| compound | symmetry | system | functional | work function [eV] |
|---|---|---|---|---|
| delta′-Ti2N | I41/amd | (101) surface, 14.9 Å film | r2SCAN | 2.8 |
| NbAu4 | I4/mmm | (001) surface, 10.2 Å film | rev-vdW-DF2 | 5.4 |